Computed values

RPBE on r2SCAN geometries gives W on Nb's site in NbAl3 (I4/mmm) (remark: not checked against measurements) a solution energy of W relative to bulk W and bulk Nb of 1.08 eV.

r²SCAN gives the bound Br–vacancy pair, with the vacancy on the N site, in hexagonal TaN (tantalum nitride) (P-62m, hexagonal) (Br coordination: 5 Ta + 6 N, incl. E_f of the N vacancy, μ_Br from Br2(g), μ_N from elemental N) (remark: not checked against measurements) an E_sol (no ZPE) of 9.22 eV and a dissolution energy including zero-point vibrational energy of 9.27 eV.